| Compound | Symmetry | Case | Method | Result |
|---|---|---|---|---|
| Cr3O5 | Cmcm | - | r2SCAN+rVV10 | formation energy -2.3 eV/atom |
| (30-31) Al3Ho surface | P63/mmc | - | r2SCAN | γ_surf 1.3 J/m2 |
| S6Ta3Tc | P63/mcm | spin-paired calculation | r2SCAN | cell volume per atom 18 A^3/atom |
| BaO6SbTa | P312 | - | derived from HSE06, and from the study of self-trapping (r2SCAN, with the carrier's self-interaction removed), with any spin-orbit correction | calculated bandgap with any SOC correction, minus the depth of the electron polaron level 3.08 eV |
| LaTiN2 | Pmmn | - | r2SCAN | energy relative to competing phases 22 meV/atom; DOS at E_F 0.39 per eV per atom |
| O9Rb2Si4 | P63/m | - | DD-r2SCANH with spin-orbit coupling | calculated E_g 8.9 eV |
| Mn3N | Cmcm | - | r2SCAN | cell volume per atom 12 A^3/atom |
| (010) Ba4Cu3O8 surface | Cmcm | - | r2SCAN+U+rVV10 | ionization potential (IP) 4.5 eV |
| Hf3Ta3C5 | Cm | - | r2SCAN | magnetic moment per atom 0.0 μ_B/atom |
| (0001) C4Hg2Sc2Ta3 surface | R-3m | - | the study of adsorption in HSE06 (starting from r2SCAN's structures) | ΔE_O* (HSE06) 2.02 eV |
| RuIr | P-6m2 | face: (0 0 1) | r2SCAN | surface energy of the most stable (001) termination 2.30 J/m2; WF of the (001) termination with the lowest surface energy 5.46 eV |
| B2BiO6Sc | R-3 | - | r2SCAN | crystallographic density D_x 5.41 g/cc; energy relative to competing phases -4 meV/atom; cohesive energy 6.21 eV/atom |
| LuIr3Sn2 | Imma | - | r2SCAN | formation energy -0.3 eV/atom |
| Hf6Ge7Se7 | Cmc21 | - | r2SCAN+rVV10 | formation energy -1.0 eV/atom |
| (11-3) Al3Ni surface | C2/m | spin-paired calculation | r2SCAN | WF 4.5 eV |
| CHf5O8 | P-3m1 | H(i) defect | the study of a defect (r2SCAN, against HSE06's band edges) | E_form (mid-gap Fermi level, growth conditions favoring the defect) 0.96 eV |